First-principles data

Sc2ZrPd (P4/mmm) was studied in r²SCAN, where its elastic constant (C11) equals 155 GPa, its elastic constant (C12) equals 59.4 GPa, its elastic constant (C13) equals 65.3 GPa, its elastic constant (C33) equals 102 GPa, its elastic constant (C44) equals 43.9 GPa and its elastic constant (C66) equals 30.3 GPa. Rb₂Sb₂Se₃S (P1) was studied in r2SCAN+rVV10, where its elastic constant (C44) equals 6.9 GPa, its elastic constant (C55) equals 6.9 GPa, its elastic constant (C66) equals 2.7 GPa, its elastic constant (C14) equals -0.8 GPa, its elastic constant (C15) equals 1.0 GPa and its elastic constant (C16) equals 1.8 GPa.